First-principles data

ordered Ga0.25Al0.75P (space group P-43m), As dopant on a Ga site (As_Ga), chemically ordered alloy
functional: DD-RSH-CAM
ZPL (e⁻ capture at q = +2): 1.42 eV
relaxation energy E_rel (electron capture, initial charge +2): 0.22 eV
mean energy of the phonons coupled to electron capture by a center of charge +2: 43 meV
S (Huang–Rhys, lower bound) for e⁻ capture at q = +2: 5.2
classical nonradiative multiphonon (NMP) barrier for electron capture in charge state +2: 1.60 eV
PL band maximum ħω_max for radiative capture of a CBM electron in charge state +2: 1.20 eV

cristobalite-like GeSe2 (space group I-42d), Co dopant on a Ge site (Co_Ge)
functional: r2SCAN+rVV10 with HSE06 band edges
remark: this method missed its lab check on levels
zero-phonon line for hole capture in charge state -2: 1.51 eV
structural relaxation energy after a defect of charge -2 captures a hole: 0.19 eV
mean phonon energy Eph for capture of a hole by the -2 charge state: 28 meV
lower-bound Huang-Rhys factor for capture of a hole by the defect with charge -2: 7.0
classical hole capture barrier from the configuration coordinate diagram (initial charge -2): 2.22 eV
full width at half maximum of the emission band at 300 K for hole capture at charge -2: 0.25 eV

wurtzite BeO, Cr interstitial defect (Cr_i)
functional: r2SCAN with HSE06 band edges
remark: a lower state may be missing; an unsure finite-size correction
zero-phonon line for hole capture in charge state +1: 5.19 eV
structural relaxation energy after a defect of charge +1 captures a hole: 1.48 eV
mean phonon energy Eph for capture of a hole by the +1 charge state: 109 meV
lower-bound Huang-Rhys factor for capture of a hole by the defect with charge +1: 13.5
classical hole capture barrier from the configuration coordinate diagram (initial charge +1): 2.33 eV
full width at half maximum of the emission band at 300 K for hole capture at charge +1: 0.96 eV

ordered Hf0.5Zr0.5O2 (space group P2_1), Er dopant on a Zr site (Er_Zr), chemically ordered alloy
functional: r2SCAN with HSE06 band edges + a polaron self-interaction correction
remark: a charge may not be stable; this method missed its lab check on levels
ZPL (e⁻ capture at q = 0): 4.95 eV
relaxation energy E_rel (electron capture, initial charge 0): 1.04 eV
mean energy of the phonons coupled to electron capture by a center of charge 0: 51 meV
S (Huang–Rhys, lower bound) for e⁻ capture at q = 0: 20.5
classical nonradiative multiphonon (NMP) barrier for electron capture in charge state 0: 3.65 eV
full width at half maximum of the emission band at 300 K for electron capture at charge 0: 0.62 eV

cubic O3Sc2 (space group Ia-3), Nb dopant on a Sc site (Nb_Sc), at the 8a Wyckoff position with 6 O nearest neighbours, average distance 2.12 Å
functional: r2SCAN with HSE06 band edges
zero-phonon line for hole capture in charge state +1: 3.57 eV
structural relaxation energy after a defect of charge +1 captures a hole: 0.89 eV
mean phonon energy Eph for capture of a hole by the +1 charge state: 76 meV
lower-bound Huang-Rhys factor for capture of a hole by the defect with charge +1: 11.8
classical hole capture barrier from the configuration coordinate diagram (initial charge +1): 2.00 eV
full width at half maximum of the emission band at 300 K for hole capture at charge +1: 0.65 eV

paraguanajuatite (Bi2Se3), Mo dopant on a Bi site (Mo_Bi)
functional: r2SCAN+rVV10 with HSE06 band edges
remark: a charge may not be stable; this method missed its lab check on levels
ZPL (e⁻ capture at q = +1): 0.59 eV
relaxation energy E_rel (electron capture, initial charge +1): 0.19 eV
mean energy of the phonons coupled to electron capture by a center of charge +1: 18 meV
S (Huang–Rhys, lower bound) for e⁻ capture at q = +1: 10.4
classical nonradiative multiphonon (NMP) barrier for electron capture in charge state +1: 0.22 eV
full width at half maximum of the emission band at 300 K for electron capture at charge +1: 0.24 eV

O4SiZr (space group I4_1/amd), Bi dopant on a Si site (Bi_Si)
functional: DD-RSH-CAM
remark: this method missed its lab check on levels
ZPL (e⁻ capture at q = 0): 4.01 eV
relaxation energy E_rel (electron capture, initial charge 0): 1.18 eV
mean energy of the phonons coupled to electron capture by a center of charge 0: 81 meV
S (Huang–Rhys, lower bound) for e⁻ capture at q = 0: 14.6
classical nonradiative multiphonon (NMP) barrier for electron capture in charge state 0: 1.70 eV
PL band maximum ħω_max for radiative capture of a CBM electron in charge state 0: 2.83 eV

MgZnSe2 (space group P-4m2), Sb on Se's site, an ordered alloy
functional: hybrid DFT (HSE06)
remark: not checked against measurements
zero-phonon line for hole capture in charge state -1: 1.58 eV
structural relaxation energy after a defect of charge -1 captures a hole: 0.45 eV
mean phonon energy Eph for capture of a hole by the -1 charge state: 29 meV
lower-bound Huang-Rhys factor for capture of a hole by the defect with charge -1: 15.6
classical hole capture barrier from the configuration coordinate diagram (initial charge -1): 0.71 eV
emission maximum assuming radiative hole capture by a center of charge -1: 1.13 eV

ordered ZnSe0.25S0.75 (space group P-43m), Fe dopant on a Zn site (Fe_Zn), chemically ordered alloy
functional: hybrid DFT (HSE06)
remark: this method missed its lab check on levels
ZPL (e⁻ capture at q = +1): 2.48 eV
relaxation energy E_rel (electron capture, initial charge +1): 0.32 eV
mean energy of the phonons coupled to electron capture by a center of charge +1: 35 meV
S (Huang–Rhys, lower bound) for e⁻ capture at q = +1: 9.2
classical nonradiative multiphonon (NMP) barrier for electron capture in charge state +1: 3.60 eV
PL band maximum ħω_max for radiative capture of a CBM electron in charge state +1: 2.15 eV

cubic AsB, Rh dopant on a B site (Rh_B)
functional: DD-RSH-CAM
ZPL (e⁻ capture at q = +1): 1.16 eV
relaxation energy E_rel (electron capture, initial charge +1): 0.39 eV
mean energy of the phonons coupled to electron capture by a center of charge +1: 31 meV
S (Huang–Rhys, lower bound) for e⁻ capture at q = +1: 12.6
classical nonradiative multiphonon (NMP) barrier for electron capture in charge state +1: 0.37 eV
PL band maximum ħω_max for radiative capture of a CBM electron in charge state +1: 0.77 eV

2H-MoS2 (space group P6_3/mmc), C dopant on a Mo site (C_Mo)
functional: hybrid DFT (HSE06)
ZPL (e⁻ capture at q = 0): 0.89 eV
classical nonradiative multiphonon (NMP) barrier for electron capture in charge state 0: 1.97 eV

CdTe, Pd dopant on a Cd site (Pd_Cd)
functional: hybrid DFT (HSE06)
ZPL (e⁻ capture at q = 0): 0.84 eV
relaxation energy E_rel (electron capture, initial charge 0): 0.19 eV
mean energy of the phonons coupled to electron capture by a center of charge 0: 14 meV
S (Huang–Rhys, lower bound) for e⁻ capture at q = 0: 14.1
classical nonradiative multiphonon (NMP) barrier for electron capture in charge state 0: 0.54 eV
PL band maximum ħω_max for radiative capture of a CBM electron in charge state 0: 0.64 eV